At the r²SCAN level, an O vacancy–H complex in the interface region of Al2O3 on the In-terminated (001) surface of InAs (0.4 Å into the amorphous Al2O3 from interface 1, the upper cation-terminated (001) face of InAs against Al2O3) (remark: one site in one model; includes a wider rearrangement of the stack; a lower structure may be missing; not checked against measurements) shows a binding energy (positive if bound) relative to interstitial H 4.5 Å into the amorphous Al2O3 (Fermi level at the VBM of InAs) of -0.77 eV, a binding energy (positive if bound) relative to interstitial H 4.5 Å into the amorphous Al2O3 (Fermi level at mid-gap of InAs) of -0.77 eV and a binding energy (positive if bound) relative to interstitial H 4.5 Å into the amorphous Al2O3 (Fermi level at the CBM of InAs) of -0.77 eV.